* B4 zinc monoxide, defect pair of a sodium atom occupying a zinc lattice site and a silver atom occupying a zinc lattice site, charge -1, spin 1/2, about Cs symmetry, nucleus: Na with 4 O at 2.17 to 2.25 Å, part of the defect, 2.96 Å from the atom with the most spin: DD-PBE0 on HSE06 geometries (remark: sensitive to the k-mesh; the isotropic part lacks core polarization) isotropic ²³Na HFCC -3.78 MHz, b(²³Na) [A∥ = a + 2b] -0.56 MHz
* amorphous Ga-Zn oxide (Ga:Zn = 5:1), Ga atom (bonded to 4 O at 1.84 to 1.96 Å), defect-free, quenched sample 4: HSE06 on r2SCAN geometries (remark: such values missed their lab check; a learned potential made the glass) ⁷¹Ga quadrupole coupling constant (C_Q) 31.6 MHz
* amorphous gallium zinc oxide with an atomic Ga:Zn ratio of 1:1, Ga atom (bonded to 4 O; 2.98 Å from the defect) at an O vacancy (charge 0; the missing O was bonded to 2 Ga and 1 Zn; nearest metals Zn at 1.4 Å, Ga at 1.7 Å, Ga at 3.0 Å, Ga at 3.1 Å and Ga at 3.4 Å): DFT (r2SCAN) (remark: such values missed their lab check; a learned potential made the glass; the sign means little, as η is near 1) ⁷¹Ga quadrupole coupling constant (C_Q) 14.0 MHz, asymmetry η$_Q$ of the quadrupole coupling tensor 0.98
* fluorinated monoclinic HfO$_2$(-111) surface at a F coverage of 18.3 nm⁻², reaction Hf(OCH3)3* + F* + Si(CH3)3(OCH3)(g) → Hf(OCH3)4* + SiF(CH3)3(g) at a top Hf atom (originally bonded to 6 F; already out on the surface, 6.3 Å from its lattice site), with surface reconstruction, 1.31 nm² surface cell: ωB97M-V//r2SCAN+rVV10 (remark: not checked against measurements; includes a rearrangement of the surface; the surface has many rebuilt forms, and lower ones may exist; the surface is metastable, as it has a lower form) ligand-uptake reaction energy -0.34 eV
* amorphous indium gallium oxide with an atomic In:Ga ratio of 1:2, Ga atom (bonded to 4 O at 1.79 to 1.89 Å), sample 8, generated by quenching, no defect introduced: DFT (r2SCAN) (remark: such values missed their lab check; a learned potential made the glass) ⁷¹Ga quadrupole coupling constant (C_Q) -14.2 MHz, asymmetry η$_Q$ of the quadrupole coupling tensor 0.19
* sapphire (aluminum(III) oxide), beryllium atom occupying an aluminum lattice site, charge +2, spin 3/2, about C3 symmetry, nucleus: O with 3 Al at 1.89 to 2.00 Å, with the most spin, mean of 3 alike: r2SCAN on HSE06 geometries oxygen-17 quadrupole coupling constant (QCC) -10.4 MHz, spin-up minus spin-down electron count in the atom's Voronoi cell 0.700 electrons
* alpha-quartz SiO2 (P3221), Hf on Si's site next to S on O's site, charge -1, spin 1/2, about C1 symmetry, nucleus: O with 1 Si at 1.59 Å and 1 Hf at 1.94 Å, 1.94 Å from the atom with the most spin: r2SCAN on HSE06 geometries (remark: this charge is never the stable one; in a test radical the isotropic part was over 25% off the all-electron value) ¹⁷O isotropic hyperfine coupling constant -11.7 MHz, anisotropic ¹⁷O hyperfine coupling constant b (A∥ = a + 2b) -1.58 MHz
* wurtzite aluminium nitride, platinum atom occupying an aluminum lattice site, charge 0, spin 3/2, about C3v symmetry, nucleus: Al with 4 N at 1.89 to 1.91 Å, 5.02 Å from the atom with the most spin: DD-PBE0 on HSE06 geometries ²⁷Al quadrupolar coupling constant 2.35 MHz, spin-up minus spin-down electron count in the atom's Voronoi cell 0.004 electrons
* amorphous indium gallium zinc oxide with an atomic ratio of In:Ga:Zn = 3:2:1, O atom (of a hydroxyl; neighbours In at 2.17 Å (which has 6 O), In at 2.19 Å (6 O), In at 2.34 Å (5 O); H at 0.992 Å; 0.99 Å from the defect) at interstitial H (charge -1; as a hydroxyl; nearest metals In at 2.5 Å, In at 2.6 Å, Ga at 2.6 Å, In at 2.6 Å and In at 2.8 Å): LAK on r2SCAN geometries (remark: such values missed their lab check; a learned potential made the glass; it may ionize in a larger cell; metals trap two of the electrons, and in HSE06 such forms are almost never as stable as charge +1) NQCC C_Q for ¹⁷O -4.75 MHz, asymmetry η$_Q$ of the quadrupole coupling tensor 0.41
* Ru(0001), with a full layer of H in fcc hollows, C atom (bonded to 2 F, and to 2 Ru of the surface) of intact adsorbed CF2, coverage 0.99 per nm²: r2SCAN on r2SCAN+rVV10 geometries (remark: at best metastable, as a reacted form is lower; a bond of the surface opens) ground-state Bader charge of C 0.96 e, net Bader charge of the core-ionized carbon atom, core-hole charge included 0.30 e, increase in the adsorbate's Bader electron population with the core hole (an overestimate of the charge transfer) 1.06
* rutile titanium(IV) oxide, magnesium atom occupying a titanium lattice site, overall spin moment 0 μB when the defect charge is 0, 1 μB when it is -1, metastable arrangement when it is -1: hybrid DFT (HSE06) (remark: the same atoms are lower as another defect; one charge is never the lowest (negative U); depends on the cell's size; the host also self-traps holes; from an extrapolated curve; such barriers missed their lab check, and real ones can be far lower) Marcus barrier height for hole trapping at the defect with charge -1 1.17 eV
* bare Pd(111), ordered monolayer of the thiol C4H10S (R-SH → RS* + ½ H2, R = butyl), 3.81 molecules per nm², 1 per cell: rev-vdW-DF2 (remark: this kind of calculation missed its lab check; r2SCAN+rVV10's magnetism here may be an artefact; such changes were mostly too negative) work function shift relative to the uncoated surface -1.61 eV
* (-111)-oriented monoclinic ZrO$_2$ after surface hydroxylation (4.5 × 10¹⁴ OH/cm² in bridging sites), C atom (bonded to 3 H and O) of intact adsorbed SiMe3(OMe), θ = 0.75 nm⁻²: PBEsol ΔSCF on r2SCAN+rVV10 geometries (remark: not checked against measurements; a bond of the surface opens) core-level C 1s binding-energy shift relative to C bonded to 3 H and O in gaseous SiMe3(OMe) -1.00 eV
* Si$_{0.5}$Ge$_{0.5}$(100) surface with OH bound to the Si atom and H to the Ge atom of each dimer, on alternating sides of the row, C atom (in C2H6Al; bonded to 3 H and Al; one of 2 alike) of the adsorbed product of the step O-H* + AlMe3 → O-AlMe2* + CH4, θ = 0.82 nm⁻²: r2SCAN on r2SCAN+rVV10 geometries (remark: one random arrangement of the alloy; the product may have lower forms) ground-state Bader charge of C -0.78 e, net Bader charge of the core-ionized carbon atom, core-hole charge included -1.39 e, increase in the adsorbate's Bader electron population with the core hole (an overestimate of the charge transfer) 0.11, highest minus lowest initial-state C 1s core-level shift (CLS) among like atoms 0.13 eV
* fluorine-passivated Si(111) surface with one F per outermost Si atom, Zr atom (in Cl3Zr; bonded to 3 Cl, and to 2 F of the surface) of reacted ZrCl4 (split into Cl3FZr (with F from the slab, on F) and Cl (on Si)), θ = 0.87 nm⁻²: r2SCAN on r2SCAN+rVV10 geometries (remark: an idealized termination; other products may be lower; less sure, as electrons probably drifted into a level that the hole pulls down) net Bader charge of the core-ionized zirconium atom, core-hole charge included 2.41 e, increase in the adsorbate's Bader electron population with the core hole (an overestimate of the charge transfer) 0.27
* InGaZnO$_4$ quenched into the amorphous state at 3 K ps⁻¹, O atom (bonded to 1 Ga and 3 Zn; 2.70 Å from the defect) at an O vacancy holding one H (charge -1; as H on metal; the missing O was bonded to 2 In and 2 Zn; nearest metals In at 1.7 Å, Zn at 1.9 Å, In at 2.1 Å, Zn at 2.4 Å and Ga at 3.4 Å): LAK on r2SCAN geometries (remark: such values missed their lab check; a learned potential made the glass; it may ionize in a larger cell; metals trap two of the electrons, and in HSE06 such forms are almost never as stable as charge +1) NQCC C_Q for ¹⁷O -2.67 MHz
* disilicon dinitride oxide (Si$_2$N$_2$O), struck O lattice atom, sinoite (c < b < a), bonded to 2 Si, 200-atom model, 0 K, kick ~3° from a bond line, into that neighbour, 3° from aiming at a bonded neighbour, 84° off c, trajectory line 0.1 Å from the Si atom 1.6 Å ahead, 51.4 eV knock-on, one trajectory: r2SCAN molecular dynamics (remark: the pseudopotentials are a few % off in the closest collision) PKA kinetic energy at t = 312.28 fs 0.22 eV
* loss of one H atom from adsorbed NH$_3$ to the Mo(321) surface, leaving NH$_2$* and H*, at a CO precoverage of 9.0 per nm², 1.11 nm² surface supercell: harmonic transition-state theory on RPBE//rev-vdW-DF2 (remark: the layer has a lower arrangement that the search missed; the search may have missed a lower arrangement of the layer) log10(k$_1$/s⁻¹), forward step, T = 200 °C -0.1, log10(k$_1$/s⁻¹), forward step, T = 300 °C 2.1, log10(k$_1$/s⁻¹), forward step, T = 400 °C 3.6
* pristine (100) facet of Cu, ordered monolayer of the alkyne C8H6 (R-C≡CH → RCC* + ½ H2, R = phenyl), coverage 5.26 molecules nm⁻², 2 per surface cell: optB88-vdW on rev-vdW-DF2 geometries (remark: this kind of calculation missed its lab check; such changes were mostly too negative; noisy by about 0.05 eV) work function shift relative to the uncoated surface -1.66 eV
* pristine (001) facet of monoclinic-phase HfO$_2$, ordered monolayer of the phosphonic acid C6H6F9O3P (R-PO(OH)2 → RPO3H* + H*, R = 1H,1H,2H,2H-perfluorohexyl, H* on a surface anion), coverage 2.53 molecules nm⁻², 2 per surface cell: rev-vdW-DF2 (remark: protons moved, so the layer isn't quite the equation's product; includes a rearrangement of the surface) N$_{gauche}$ in the tails 0 per cell, average number of molecule–surface bonds 4 per molecule, avg. bond length, adsorbate O to substrate Hf 2.26 Å
* a-SiO$_2$ with one OH per six Si and one extra Sn atom, E$_F$ at midgap: r2SCAN+rVV10 on r2SCAN geometries (remark: not checked against measurements; the glass is a bond-switching model; no lower charge was tried) most stable charge state 0.00 e
* F-43m phase of GaP with Ge-for-P substitution at 6.25% of the P positions (doping level 1.5×10²¹ cm⁻³), neutral dopants in a periodic supercell, undoped r2SCAN lattice parameters, without SOC: LAK on r2SCAN geometries (remark: the same calculation in HSE06 missed its lab check; the mass is rough, as the band is strongly mixed) free-hole optical mass m$_{opt}$ 0.499 m0, unscreened plasma energy ħω_p 2.06 eV
* monoclinic (P21/c) HfO2 with Er on 6.25% of the cation sites and compensating vacancies on 1.56% of the O sites, clamped to the polar phase's (111) plane at 0% biaxial strain, in its own lowest orientation, one quasi-random Hf30Er2O63 cell: DFT (r2SCAN) (remark: not checked against measurements; the monoclinic phase is strongly distorted) energy relative to the polar orthorhombic Pca2_1 film 23.4 meV per formula unit
* W (Im-3m), randomly placed V atoms on W sites, 25.0 per 100 lattice sites, atoms at rest, averaged over directions: LDA + Kubo-Greenwood on PBEsol geometries (remark: the extrapolation to zero broadening is over 20% unsure; spin-orbit coupling, which is left out, would probably raise it) ρ$_0$ 3.3 μΩ-cm, ρ$_{res}$/c (c = defect concentration) 0.13 μΩ cm per % of sites